First-principles data

Calculations on ZrO2 in Pnma with hybrid DFT (HSE06) yield a median energy of optical excitations of 10.48 eV.